Calculated properties

[transition-state theory on HSE06-D3(BJ)//r2SCAN+rVV10] a-HfO₂ with an OH site density of 6.7 sites/nm², reaction O-[C6H15Si]* + Hf(NMe2)4 → O-Hf(NMe2)3* + [C6H15Si]NMe2 (Hf(NMe2)4 = tetrakis(dimethylamido)hafnium) at a full inhibitor layer of butyl(dimethylamino)dimethylsilane (bound by SiMe2(nBu)(NMe2) + H* → SiC6H15* + C2H7N; 2.5 per nm²), 1.19 nm² surface unit cell, gas-phase pressure of 10 Pa (remark: not checked against measurements; from a constrained structure, not a true saddle; one patch of a glass that a learned potential made; the final products' energy is unknown; with estimated vibrations): log₁₀ of the net reaction rate per surface site (s⁻¹) at 150 °C, side reactions ignored = -52.5, log₁₀ of the net reaction rate per surface site (s⁻¹) at 250 °C, side reactions ignored = -44.0, log₁₀ of the net reaction rate per surface site (s⁻¹) at 350 °C, side reactions ignored = -38.1
[transition-state theory on r2SCAN+rVV10] NH₂-terminated α-cristobalite SiO₂(101) (4.9 NH₂/nm²), reaction N-H* + MoOCl4 → N-MoOCl3* + HCl, 1.63 nm² surface unit cell, gas-phase pressure of 10 Pa (remark: this method missed its lab check on sticking probabilities; the adsorbed by-product has given its proton to another atom; the slab has a lower form; the surface is metastable, as it has a lower form): log₁₀ of the net reaction rate per surface site (s⁻¹) at 150 °C, side reactions ignored = 3.2, log₁₀ of the net reaction rate per surface site (s⁻¹) at 250 °C, side reactions ignored = 2.7, log₁₀ of the net reaction rate per surface site (s⁻¹) at 350 °C, side reactions ignored = 2.1, log₁₀ of the net reaction rate per surface site (s⁻¹) at 450 °C, side reactions ignored = 1.6
[transition-state theory on optB88-vdW//r2SCAN+rVV10] clean TiN (100) facet, reaction Mo(MeCp)(CO)2(NO) → O* + C8H7MoNO2* (Mo(MeCp)(CO)2(NO) = dicarbonyl(methylcyclopentadienyl)(nitrosyl)molybdenum) at a full inhibitor layer of bis(dimethylamino)dimethylsilane (bound by SiMe2(NMe2)2 → SiC4H12N* + C2H6N*; 1.1 per nm²), 1.78 nm² surface unit cell, gas-phase pressure of 10 Pa (remark: not checked against measurements; from a constrained structure, not a true saddle; its electronic state is in doubt; the rate leaves out the wait in a deeper state, so may be far too fast; the top may be a constrained point on the way into the layer; the top may be too high; with estimated vibrations): log₁₀ of the net reaction rate per surface site (s⁻¹) at 150 °C, side reactions ignored = -0.3, log₁₀ of the net reaction rate per surface site (s⁻¹) at 250 °C, side reactions ignored = -0.4, log₁₀ of the net reaction rate per surface site (s⁻¹) at 350 °C, side reactions ignored = -0.8
[transition-state theory on optB88-vdW//r2SCAN+rVV10] clean W(110), reaction Si2Cl6 → Si2Cl5* + Cl* at a full inhibitor layer of butanethiol (bound by BuSH → C4H9S* + ½ H2; 6.1 per nm²), less one molecule per cell,, 1.48 nm² surface unit cell, gas-phase pressure of 10 Pa (remark: not checked against measurements; from a constrained structure, not a true saddle; other bonds change too; the inhibitors move aside, over an unknown barrier; the reference layer relaxed to a lower form; with estimated vibrations): log₁₀ of the net reaction rate per surface site (s⁻¹) at 250 °C, side reactions ignored = -18.0, log₁₀ of the net reaction rate per surface site (s⁻¹) at 400 °C, side reactions ignored = -14.2, log₁₀ of the net reaction rate per surface site (s⁻¹) at 550 °C, side reactions ignored = -13.1
[transition-state theory on r2SCAN+rVV10] clean Cu(111), reaction CCTBA → Co2(CO)5(C6H10)* + CO* (CCTBA = dicobalt hexacarbonyl tert-butylacetylene) at a full inhibitor layer of aniline (bound by aniline → C6H6N* + ½ H2; 5.4 per nm²), less one molecule per cell,, 1.48 nm² surface unit cell, gas-phase pressure of 10 Pa (remark: not checked against measurements; a higher saddle may lie on the way; a product has no bond to the surface, and might desorb; a surface atom is drawn up, over an unknown barrier; an unconfirmed saddle; the product can fall back, so it assumes a further step that takes 1 s; with estimated vibrations): log₁₀ of the net reaction rate per surface site (s⁻¹) at 150 °C, side reactions ignored = -28.0, log₁₀ of the net reaction rate per surface site (s⁻¹) at 250 °C, side reactions ignored = -25.1, log₁₀ of the net reaction rate per surface site (s⁻¹) at 350 °C, side reactions ignored = -23.3
[transition-state theory on r2SCAN+rVV10] bare Ru(0001), reaction HfCp2Me2 → C12H15Hf* + H* (by C-H scission; HfCp2Me2 = bis(cyclopentadienyl)dimethylhafnium) at a full inhibitor layer of acetic acid (bound by AcOH → C2H3O2* + ½ H2; 7.6 per nm²), 1.57 nm² cell, gas at 10 Pa (remark: not checked against measurements; a surface atom is drawn up, over an unknown barrier; from a constrained structure, not a true saddle; the final products' energy is unknown; the inhibitors move aside, over an unknown barrier; with estimated vibrations): log₁₀ of the net reaction rate per surface site (s⁻¹) at 150 °C, side reactions ignored = -68.3, log₁₀ of the net reaction rate per surface site (s⁻¹) at 250 °C, side reactions ignored = -55.9, log₁₀ of the net reaction rate per surface site (s⁻¹) at 350 °C, side reactions ignored = -47.4
[transition-state theory on r2SCAN+rVV10] NH₂/NH-terminated amorphous Si₃N₄ (4.3 NH₂/nm², 4.3 NH/nm²), reaction N-H* + Ru(tmm)(CO)3 → N-Ru(CO)3(tmm·H)* (Ru(tmm)(CO)3 = tricarbonyl(trimethylenemethane)ruthenium) at a full inhibitor layer of pinacolborane (bound by HBpin + H* → BC6H12O2* + H2; 1.7 per nm²), 1.16 nm² surface unit cell, gas-phase pressure of 10 Pa (remark: not checked against measurements; its edge-sharing tetrahedra may be unusually reactive; one patch of a glass that a learned potential made; the product can fall back, so it assumes a further step that takes 1 s; the slab has a lower form; with estimated vibrations): log₁₀ of the net reaction rate per surface site (s⁻¹) at 150 °C, side reactions ignored = -16.8, log₁₀ of the net reaction rate per surface site (s⁻¹) at 250 °C, side reactions ignored = -16.2, log₁₀ of the net reaction rate per surface site (s⁻¹) at 350 °C, side reactions ignored = -15.8
[transition-state theory on r2SCAN+rVV10] clean Mo(110), reaction Ru(EtCp)(dmpd) → Ru(dmpd)* + EtCp* (Ru(EtCp)(dmpd) = (2,4-dimethylpentadienyl)(ethylcyclopentadienyl)ruthenium), 1.12 nm² surface unit cell, gas-phase pressure of 10 Pa (remark: this method missed its lab check on sticking probabilities; a higher saddle may lie on the way; crowded by its periodic images; the adsorbed molecule has a nearly broken bond; with estimated vibrations): log₁₀ of the net reaction rate per surface site (s⁻¹) at 150 °C, side reactions ignored = -18.5, log₁₀ of the net reaction rate per surface site (s⁻¹) at 250 °C, side reactions ignored = -12.5, log₁₀ of the net reaction rate per surface site (s⁻¹) at 350 °C, side reactions ignored = -8.5, log₁₀ of the net reaction rate per surface site (s⁻¹) at 450 °C, side reactions ignored = -5.5